First-principles data

Cd5OTe4 in I-4m2, -1.2% uniaxial strain along [001] | evGW0@PBEsol | calculated band gap: 1.1 eV
rhombohedral Cd3MnTe4 in R3m, ferromagnetic (10-10) planes stacked antiferromagnetically | r²SCAN | largest spin moment on one atom: 4.389 μB | energy relative to the ferromagnetic start: -40.77 meV per Mn atom
monoclinic Ta7W in C2/m, applied [010]–[001] shear of +6.75% | PBEsol | density of states within about 0.2 eV of the Fermi level: 1.138 states/eV per atom | energy relative to the unstrained cell: 17.98 meV/atom | shear stress: 4.917 GPa
tetragonal In4AlP3Sb2 in I-4m2 | AM05 | formation energy: -0.1 eV/atom
tetragonal Nb4In3 in I4/mmm | PET-OMat-S (machine-learned potential) | volume: 20 Å³/atom
tetragonal ZrSnS4 in P-4m2, uniaxial [001] strain of -1% | HSE06 | calculated smallest direct gap: 1.842 eV | energy relative to the unstrained cell: 0.402 meV/atom | uniaxial stress, positive in tension: -0.491 GPa
cubic Ta2MoOs in Fm-3m, +4.5% biaxial strain parallel to (111), zero out-of-plane strain | PET-OMat-S (machine-learned potential) | energy relative to the unstrained cell: 108.1 meV/atom | mean in-plane stress, positive in tension: 21.36 GPa
In5GaP4Sb2 in Cm, +1.6% biaxial strain in the (001) plane, other dimensions held | r²SCAN | mean distance to the nearest neighbour: 2.570 Å | shortest distance from Ga to its first shell of neighbours: 2.380 Å | longest distance from Ga to its first shell of neighbours: 2.664 Å